Computed values

When Tl2MnF5·H2O (Cmcm) is calculated with r2SCAN+U+rVV10, the avg. on-site spring constant k of Tl is 39 N/m, the avg. on-site spring constant k of Mn is 404 N/m, the avg. on-site spring constant k of O is 542 N/m, the avg. on-site spring constant k of H is 265 N/m and the avg. on-site spring constant k of F is 97 N/m.
We ran r2SCAN on UCoGa5 (No. 123) and found that its avg. on-site spring constant k of U is 221 N/m, its avg. on-site spring constant k of Co is 159 N/m and its avg. on-site spring constant k of Ga is 105 N/m.